Simulation summary

Q: What does r²SCAN + T-matrix and Boltzmann transport give for As on P's site in zinc-blende BP (space group F-43m) (neutral, 1e20 defects/cm³) (remark: this method missed its lab check)?
A: The thermal conductivity (lattice part, 200 K) is 332 W/mK, the thermal conductivity (lattice part, 400 K) is 152 W/mK and the thermal conductivity (lattice part, 600 K) is 106 W/mK.

Q: What does PBEsol (partly with r²SCAN force constants) + T-matrix and Boltzmann transport give for Li on Si's site in 3C-SiC (space group F-43m) (neutral, 3 unpaired electrons, 1e20 defects/cm³) (remark: the same calculation in r2SCAN missed its lab check; leaves out scattering by the defect's spin or reorientation; the change in the bonds probably reaches beyond the atoms calculated; from a small supercell, whose images affect the defect strongly)?
A: The mode-averaged phonon-defect scattering rate at ν = 2 THz is 0.56 ns⁻¹, the mode-averaged phonon-defect scattering rate at ν = 3 THz is 3.1 ns⁻¹, the mode-averaged phonon-defect scattering rate at ν = 4 THz is 11 ns⁻¹, the mode-averaged phonon-defect scattering rate at ν = 6 THz is 130 ns⁻¹, the mode-averaged phonon-defect scattering rate at ν = 8 THz is 160 ns⁻¹ and the mode-averaged phonon-defect scattering rate at ν = 12 THz is 100 ns⁻¹.

Task: estimate the HSE06 on r²SCAN geometries result for an O atom (bonded to 1 In and 3 Zn; 3.10 Å from the defect) at interstitial H (charge -1; as a hydroxyl; nearest metals Zn at 2.5 Å, Zn at 2.6 Å, In at 2.6 Å, In at 2.8 Å and Ga at 2.8 Å) in amorphous In-Ga-Zn oxide (In:Ga:Zn = 2:1:1) (remark: such values missed their lab check; a learned potential made the glass; metals trap two of the electrons, and in HSE06 such forms are almost never as stable as charge +1; includes a lasting rearrangement of the glass; the sign means little, as η is near 1).
Answer: C_Q (e²qQ/h) of ¹⁷O -1.64 MHz

Task: estimate the LAK on r²SCAN geometries result for Zn-site-doped ZnO (P63mc, [Be]/([Be]+[Zn]) = 6.25%, N_Be = 2.6×10²¹ cm⁻³) (periodic array of neutral dopants, at the undoped r2SCAN lattice, no spin-orbit coupling) (remark: not checked against measurements).
Answer: impurity scattering potential for electrons (rms matrix element times cell volume) at q = 0.60 Å⁻¹ and 1.05 eV from the conduction band edge 34 eV Å³

Task: estimate the RPBE result for the fcc Cu Σ11 (113)[1$\bar{1}$0] symmetric tilt GB with Cl at the boundary (1.18 solute atoms per nm²) (remark: the same calculation in r2SCAN missed its lab check).
Answer: minimum segregation energy over all sites, relative to the most stable bulk Cu site (negative if bound) -0.42 eV

Q: What does DFT-r2SCAN give for an O atom (bonded to 1 In and 2 Ga; 3.41 Å from the defect) at an O vacancy holding one H (charge -1; as H on metal; the missing O was bonded to 2 Ga and 1 Zn; nearest metals In at 1.8 Å, Zn at 2.1 Å, Ga at 2.7 Å, In at 3.0 Å and Ga at 3.1 Å) in amorphous In-Ga-Zn oxide (In:Ga:Zn = 1:1:2) (remark: not checked against measurements; a learned potential made the glass; it may ionize in a larger cell; metals trap two of the electrons, and in HSE06 such forms are almost never as stable as charge +1; without the cell's charged background, about 0.2 eV higher per unit of positive charge; with the core hole its sign may differ)?
A: The initial-state O 1s core-level shift (CLS) from the mean O binding energy in the defect-free film is -0.19 eV and the O 1s binding energy shift in the initial-state approximation, relative to the same atom without the defect is -0.13 eV.

Q: What does RPBE//rev-vdW-DF2 give for Al(C$_2$H$_5$)$_3$Br* → Al(C$_2$H$_5$)$_3$* + Br* on the Al-terminated Al$_3$Ta(110) surface (remark: this method puts whole depositions too far uphill)?
A: The reaction energy at infinite separation of the adsorbed species is 0.01 eV.

Q: What does DD-PBE0 give for a substitutional fluorine impurity (F_O) in amorphous InGaZnO$_4$ prepared by melt quenching at 270 K/ps (at an O site originally bonded to Ga at 1.82 Å, In at 2.14 Å, In at 2.32 Å, Fermi level at the conduction band minimum, against ½F2 and ½O2) (remark: a learned potential made the glass; not checked against measurements; one site in one model)?
A: The defect formation energy E^f[X^q] for q = +1 is -0.53 eV and the defect formation energy E^f[X^q] for q = -1 is 0.14 eV.